Computed values

La4Sn3 (space group I-43d), Sb substituting for Sn, 1 in 12
functional: PBEsol+D3(BJ)
density of states N(E) averaged over approximately EF ± 0.4 eV: 0.742 states/eV per atom

lithium chromium pyrophosphate (space group P21), N substitutional on O (site 1 of 7), 1 in every 28 substituted
functional: r²SCAN+rVV10
total spin moment ms of the cell: 11 μB
highest spin moment of any atom: 2.557 μB

Hg2CdSeTe2 (space group C2)
functional: HSE06
computed largest gap near EF: 0.298 eV
computed HOMO-LUMO gap: 0.298 eV

zirconium dibromide (10-11) (space group R-3), 14.5 Å slab
functional: PBEsol
electron affinity (EA): 4.31 eV

Ti3Cu2Ga (space group P4/mmm), (110) surface, 3.9 Å film
functional: PBEsol
electron work function: 3.95 eV

In4As3PS8Se8 (space group C2)
functional: PET-OMat-S+D3(BJ) (machine-learned potential)
formation energy: -0.25 eV/atom

VCs2F4 (100) (space group I4/mmm), 4.2 Å slab
functional: r2SCAN
remark: not the ground state
highest spin moment of any atom: 2.373 μB

Al2GaP3 (space group P63mc), neutral Ga vacancy, 36 atoms/cell
functional: MVS
remark: doubtful: the moment doesn't fit the electron count, so bands are partly filled on this k-mesh
total spin moment ms of the cell: 1.899 μB
highest spin moment of any atom: 0.326 μB